First-principles data

[optPBE-vdW] U₂Co₂Sn (space group No. 127), (1 0 0) surface, 3.6 Å slab: density of states within about 0.2 eV of the Fermi level = 2.035 states/eV per atom, spin polarisation near the Fermi level = 62.84 %, largest spin moment on one atom = 2.404 μB
[DFT-PBEsol] MnPd4 (space group I4/m), (110) surface, 4.3 Å film (remark: not the ground state): density of states within about 0.2 eV of the Fermi level = 1.308 states/eV per atom, spin polarisation near the Fermi level = 25.56 %, largest spin moment on one atom = 3.983 μB
[DFT-PBEsol] VMoAs₄ (space group No. 8), (0 1 0) surface, 4.9 Å slab: density of states within about 0.2 eV of the Fermi level = 0.688 states/eV per atom
[DFT (LDA)] Co₂AgSn₄ (space group No. 166): density of states within about 0.2 eV of the Fermi level = 0.575 states/eV per atom
[BEEF-vdW] BaZn₂Sb₂ (space group No. 129), (1 0 0) surface, 7.6 Å slab: density of states within about 0.2 eV of the Fermi level = 0.487 states/eV per atom
[MGGAC] ordered Zr₀.₇₅Ti₀.₂₅N (space group No. 139): density of states within about 0.2 eV of the Fermi level = 0.370 states/eV per atom
[vdW-DF-C09] Ta₅Mo₂, (0001) surface slab, ~13 Å thick ({111} of the parent cubic lattice): density of states within about 0.2 eV of the Fermi level = 1.114 states/eV per atom
[r2SCAN+SOC] CaPtAl₄ (space group No. 63), (1 1 0) surface, 4.0 Å slab (remark: doubtful): density of states within about 0.2 eV of the Fermi level = 0.501 states/eV per atom